First-principles data

Task: estimate the transition-state theory on ωB97M-V//r²SCAN+rVV10 result for the reaction O-H* + Hf(MeCp)2Me(OMe) → O-Hf(MeCp)2Me* + MeOH (Hf(MeCp)2Me(OMe) = methoxo(methyl)bis(methylcyclopentadienyl)hafnium) at a full inhibitor layer of ethanol (bound by EtOH + OH* → C2H5O* + H2O; 5.9 per nm²), less one molecule per cell, on amorphous HfO2 with 6.7 OH per nm² (1.19 nm² cell, gas at 10 Pa) (remark: not checked against measurements; a spectator ligand has slipped on or left its metal; one patch of a glass that a learned potential made; with estimated vibrations).
Answer: log₁₀ of the net reaction rate per surface site (s⁻¹) at 150 °C, side reactions ignored -26.8, log₁₀ of the net reaction rate per surface site (s⁻¹) at 250 °C, side reactions ignored -22.5 and log₁₀ of the net reaction rate per surface site (s⁻¹) at 350 °C, side reactions ignored -19.5